At the RPBE ΔSCF on r²SCAN+rVV10 geometries level, a C atom (bonded to 2 H and 2 C; 1.5 Å above the adsorbate-free surface's top heavy atom) of intact adsorbed butanal on Ru(0001)-p(2×2)-O (θ = 1/4, hcp sites) (coverage = 0.99/nm2) (remark: not checked against measurements) shows a core-level C 1s binding-energy shift (relative to C bonded to 2 H and 2 C in gaseous butanal, 1.52 and 1.52 Å from its heavy neighbours, after adding the adsorbate-free surface's work function) of -1.52 eV. According to r2SCAN meta-GGA, Mg-site Ag (AgMg) in MgO (magnesium oxide) (in the q = -1 charge state) has a d_Ag–O (6 nearest O) of 2.30 Å and an Ag–O stretching force constant for the 6 nearest O neighbors of 4.6 eV/Å². According to r2SCAN meta-GGA, S at the Σ9 (221)[1-10] symmetric tilt grain boundary in fcc Ir (one solute atom per 0.89 nm²) (remark: this method missed its lab check) has a lowest segregation energy, referenced to a substitutional site in bulk Ir (negative values favour segregation) of -1.55 eV. At the r²SCAN-D4/SMD//B3LYP-D4 with 12 explicit outer waters level, the uptake of one C6H8O7 molecule by [Hf(OH)4(H2O)2](aq) to produce [Hf(C6H5O7)(OH)(H2O)3](aq) with loss of 2 H2O (ligand, in any protonation state: citrate) (remark: not checked against measurements, and ωB97M-V/SMD's mean absolute error on binding constants is 1.8 log units) shows a log10(Keq) at T = 25 °C of 14.2. At the r²SCAN-D4/SMD//B3LYP-D4 level, the aqueous cleavage of the Ge-N bond of Ge(OH)3-NHGeH3 (a cluster model of germanium oxynitride) by acid hydrolysis with H3O⁺ (associative pathway, 3 additional explicit waters, etchant concentration 1 mol/L) (remark: this method missed its lab check) shows a Gibbs energy change ΔG for forming the prereaction complex from the separated reactants at 25 °C of -13.3 kJ/mol, a free energy of the Ge–O bond-forming transition state TS1 relative to the isolated reactants at 25 °C of -0.3 kJ/mol, a G(first intermediate, adduct) − G(separated reactants) at 25 °C of -18.5 kJ/mol, a G_rel of intermediate 2 (adduct, 25 °C, reference: reactants at infinite separation) of -5.4 kJ/mol, a Gibbs free energy of the third transition state (Ge–N cleavage with 2 H transfers) relative to the separated reactants at 25 °C of 22.9 kJ/mol and a G(product complex) − G(separated reactants) at 25 °C of -45.6 kJ/mol. According to HSE06 hybrid DFT, Zn-site Cu (CuZn) in ZnO (zinc oxide) (charge +1, spin 1, about C1 symmetry, nucleus: O with 1 Cu at 1.89 Å and 3 Zn at 2.03 to 2.04 Å, 1.89 Å from the atom with the most spin, mean of 2 alike) has an atomic p spin population ρp (PAW sphere) of 0.229 electrons. At the optB88-vdW//rev-vdW-DF2 level, IrCp adsorbed on Al/Ir-terminated IrAl(110) (remark: the same calculation in rev-vdW-DF2 missed its lab check) shows a formation energy relative to Ir(s), CH4(g) and H2(g) of 5.34 eV. According to optB88-vdW//rev-vdW-DF2, the elementary step Al(CH3)2F* + * → Al(CH3)2* + F* on Al3Ta(110) with Al termination (remark: the same calculation in rev-vdW-DF2 missed its lab check) has an activation energy from the adsorbed reactant of 0.65 eV and a saddle-point energy with respect to the gaseous reactant of -0.90 eV. According to r²SCAN+rVV10, the band of the bend of SiH bonded to three O (mixed with the motion of the slab's own bonds; 16 modes per cell) on α-cristobalite SiO2(101) with 4.9 Si-H per nm² (1.6 nm² cell) (remark: such values missed their lab check in r2SCAN+rVV10) has a harmonic wave number of the lowest-energy mode in the band of 847 cm^-1, a position of the band's highest-lying mode in the harmonic approximation of 895 cm^-1, a vibrational wavenumber (harmonic, probing field normal to the surface) of 884 cm^-1 and a harmonic wavenumber for an electric field parallel to the surface of 857 cm^-1. According to PBE0-D3(BJ)//ωB97X-D3(BJ), gaseous Ni(CO)3(thf) (name: tricarbonyl(tetrahydrofuran)nickel) (remark: not checked against measurements; the double hybrid and the other functionals disagree) has a first vertical ionization energy of 7.41 eV and an adiabatic ionization energy (AIE) of 6.74 eV. According to rev-vdW-DF2, H2O* + Cl* → HCl* + OH* on Si-terminated C54-TiSi2(111) has an oxygen-hydrogen distance in the activated complex (bond being broken) of 1.48 Å, a forming H-Cl bond distance at the TS of 1.42 Å, a magnitude of the imaginary frequency at the transition state in the rigid-slab approximation of 97 cm^-1, a q_Bader(ads) at the TS of -0.81 e and an E_ZPE(TS) − E_ZPE(IS) of -0.11 eV. At the r²SCAN+rVV10 level, aniline adsorbed on amorphous Al2O3 with 7.2 F per nm² (coverage 0.90 per nm², intact) (remark: one small patch, and a learned potential made the glass; the surface is metastable, as it has a lower form; a bond of the surface opens) shows a minimum N-Al distance between adsorbate N and surface Al of 2.03 Å, a largest adsorption-induced change in C-N bond length of 0.064 Å and a largest adsorption-induced change in N-H bond length of 0.016 Å. At the ωB97M-V/SMD//B3LYP-D4 level, HF-assisted water attack on SiH(SiH3)2–Cl (molecular model of halogen-etched silicon) with Si–Cl bond rupture in aqueous solution (associative pathway, 3 additional explicit waters, etchant concentration 1 mol/L) (remark: this method missed its lab check; the change with temperature is unreliable; rough, as its top isn't a saddle) shows a Gibbs energy of activation at 80 °C taken as the largest increase from the reactants or any preceding minimum of 44.4 kJ/mol and a common logarithm of the transition-state theory (TST) rate per bond per second in 1 molar etchant at 80 °C of 6.3. According to scalar-relativistic r²SCAN, the Nb + Rh system (two neutral atoms in free space) (collision: head-on, energy: CM frame, electronic state: lowest found) (remark: not checked against measurements) has a minimum interatomic separation R_min in a collision at 1000 eV of 0.679 Å and a minimum interatomic separation R_min in a collision at 3000 eV of 0.4811 Å. At the r²SCAN-D4/SMD//B3LYP-D4 with no outer waters level, the conversion of [B(OH)3] to [B(C2H4NO2)(OH)2] in water with uptake of C2H5NO2 and release of H2O (ligand, in any protonation state: glycinate) (remark: not checked against measurements, and ωB97M-V/SMD's mean absolute error on binding constants is 8.1 log units) shows a log10(Keq) at T = 25 °C of -2.4. According to rev-vdW-DF2, the band of the bend of SiH bonded to three Si (2 modes per cell) at the reacting site after the step NH3(g) → NH2* + H* (at two bonded surface atoms (bare Si and bare Si)) on otherwise H-covered Si(110) (1.3 nm² cell) (remark: the product may have lower forms) has a harmonic vibrational frequency (intensity-weighted average) of 605 cm^-1. According to r2SCAN meta-GGA, a Zn atom (neighbours O at 1.92, 2.02, 2.05 and 2.43 Å; H at 1.70 Å; nearest metal Ga at 3.13 Å; 1.7 Å from the defect) at interstitial H (charge 0; as H on metal; nearest metals Zn at 1.7 Å, Ga at 2.5 Å, Ga at 2.8 Å, Ga at 2.9 Å and In at 2.9 Å) in amorphous In-Ga-Zn oxide (In:Ga:Zn = 1:2:1) (remark: a learned potential made the glass; this form is never the stable one in HSE06) has a l = 0 component of the spin population in the atom's PAW augmentation sphere of 0.006 electrons, a p-electron spin moment of the atom within its PAW sphere of 0.021 electrons and a d component of the site-projected spin magnetisation (PAW sphere) of 0.073 electrons. According to B2GP-PLYP-D3(BJ)//ωB97X-D3(BJ), the gas-phase dissociative electron attachment e⁻ + CpH → Cp⁻ + H (parent molecule: cyclopentadiene) (remark: not checked against measurements) has a 0 K thermochemical limit for the reaction of 1.57 eV. According to r²SCAN-D4/SMD//B3LYP-D4, the aqueous cleavage of the Ti-N bond of Ti(NH2)3-NHTi(NH2)3 (a cluster model of a nitrogen-rich nitride of Ti) by H3PO4 (pathway with the entering group first bound to the metal, at 1 M etchant with 3 more explicit waters) (remark: this method missed its lab check; the change with temperature is unreliable; rough, as its top isn't a saddle; the metal has fewer neighbors than in many solids, so may react far more easily than its film; the metal may hold too few waters; ωB97M-V's barriers on metals are below measured ones; forms with a further bridge, which can be much lower, were left out) has a common logarithm of the transition-state theory (TST) rate per bond per second in 1 molar etchant at 80 °C of 5.7 and a common logarithm of the transition-state theory (TST) rate per bond per second in 1 molar etchant at 160 °C of 7.1. At the r2SCAN meta-GGA level, an O atom (bonded to 2 Ga and 1 Zn; 2.57 Å from the defect) at an O vacancy holding one H (charge +1; as H on metal; the missing O was bonded to 1 Ga and 2 Zn; nearest metals Ga at 1.7 Å, Zn at 2.0 Å, Ga at 3.0 Å, Zn at 3.1 Å and Ga at 3.7 Å) in low-density amorphous structure of InGaZnO4 at 5.53 grams per cubic centimetre (remark: such values missed their lab check; a learned potential made the glass; the sign means little, as η is near 1) shows a ¹⁷O NMR quadrupolar coupling parameter C_Q of -4.33 MHz and an EFG asymmetry parameter η of 0.97. According to r²SCAN on HSE06 geometries, Ga-site Li (LiGa) in GaN (gallium nitride) (charge +1, spin 3/2, about Cs symmetry, nucleus: Li with 4 N at 1.95 to 2.20 Å, part of the defect, 2.13 Å from the atom with the most spin) (remark: a lower, rearranged state exists; the ground state is unsure) has a contact hyperfine coupling to the lithium-7 nucleus of -9.13 MHz, a ⁷Li dipolar hyperfine coupling T (A∥ = a_iso + 2T) of -0.50 MHz, a CQ(⁷Li) of 0.17 MHz and a net unpaired spin inside the atomic Voronoi polyhedron of 0.072 electrons. At the DD-PBE0 on HSE06 geometries level, Fe on Ti's site in rutile TiO2 (P42/mnm) (charge +2, spin 2, about Cs symmetry, nucleus: O with 3 Ti at 1.94 to 1.98 Å, 4.14 Å from the atom with the most spin, mean of 2 alike) shows a Fermi contact hyperfine coupling a_iso of ¹⁷O of -0.83 MHz, an anisotropic ¹⁷O hyperfine coupling constant b (A∥ = a + 2b) of -1.05 MHz, an e²qQ/h for ¹⁷O of 1.41 MHz and a net unpaired spin inside the atomic Voronoi polyhedron of 0.021 electrons. At the DFT-LDA level, polar orthorhombic (Pca21) Hf0.5Zr0.5O2 with Ti on 6.25% of the cation sites ((111) thin film, +1% epitaxial strain, one Hf15Zr15Ti2O64 SQS supercell, lowest unconstrained path found for ferroelectric switching of 32 f.u.) (remark: not checked against measurements) shows a ferroelectric switching energy barrier of 45.2 meV per formula unit. At the RPBE//r²SCAN+rVV10 level, the reaction Ga* + 3 F* + 2 CH3OH(g) → Ga vacancy + GaF(OCH3)2(g) + 2 HF(g) at a top Ga atom (originally bonded to 3 F and 2 O) on fluorine-passivated β-Ga2O3(010) with 11.6 fluorine atoms per nm² (lateral cell area of 1.37 nm²) (remark: r2SCAN+rVV10 missed its lab check on which materials etch; the surface is metastable, as it has a lower form) shows a net reaction energy per atom removed of 2.78 eV.